At the r²SCAN level, intermetallic W7Ni in No. 229 shows a density of states within about 0.2 eV of the Fermi energy of 0.582 states/eV per atom.
According to BLYP, Sc4Ag2MgAl in R-3m (+2.25% uniaxial strain along [11-20], other dimensions held) has a density of states within about 0.2 eV of the Fermi energy of 1.162 states/eV per atom.
According to MS0, Ti2Cu2Co2ZnAl in No. 115 has a density of states within about 0.2 eV of the Fermi energy of 0.852 states/eV per atom.
According to MS1, the gallium nitride GaN4 in No. 12 has a density of states within about 0.2 eV of the Fermi energy of 0.296 states/eV per atom.
At the r²SCAN level, the hafnium tin carbide Hf3SnC4 in No. 6 shows a density of states within about 0.2 eV of the Fermi energy of 0.320 states/eV per atom.
According to PBEsol, intermetallic Ni2AgAl3 in No. 156 has a density of states within about 0.2 eV of the Fermi energy of 0.435 states/eV per atom, a G_Hill of 47.59 GPa, a Hill-averaged Young's modulus of 127.1 GPa, a c11 of 186.2 GPa, a c12 of 109.8 GPa and a c13 of 75.56 GPa.
At the PBEsol level, intermetallic Re3Ru in No. 44 (-3.6% uniaxial strain parallel to [001]) shows a density of states within about 0.2 eV of the Fermi energy of 0.748 states/eV per atom, an average band velocity magnitude at E_F of 4.973 10⁵ m/s, a ΔE vs. the undeformed cell of 32.72 meV per atom and a tension-positive uniaxial stress of -20.45 GPa.
According to SCAN, intermetallic TaTi in No. 129 (biaxially strained by +3% in the (100) plane) has a density of states within about 0.2 eV of the Fermi energy of 1.745 states/eV per atom, an average band velocity magnitude at E_F of 3.203 10⁵ m/s, a ΔE vs. the undeformed cell of 15.40 meV per atom and a mean in-plane stress σ_∥ (positive = tensile) of 4.753 GPa.
According to LDA, In7Te in Fm-3m (-1.6% uniaxial strain along [111]) (remark: doubtful: the k-mesh, or the interpolation on it, may be too coarse) has a density of states within about 0.2 eV of the Fermi energy of 0.380 states/eV per atom.
At the OFR2 level, intermetallic Cu7Au in No. 187 shows a density of states within about 0.2 eV of the Fermi energy of 0.345 states/eV per atom.
At the MGGAC level, the strontium iron iridium germanide Sr2FeIr4Ge3 in No. 115 (-1.5% uniaxial strain parallel to [110]) shows a density of states within about 0.2 eV of the Fermi energy of 0.479 states/eV per atom, a spin polarisation of the electronic states near the Fermi level of -29.09 % and a maximum site-projected spin moment of 3.260 μB.
According to PBEsol, TaSi3C4 in No. 38 (under 6 GPa pressure) has a density of states within about 0.2 eV of the Fermi energy of 0.265 states/eV per atom.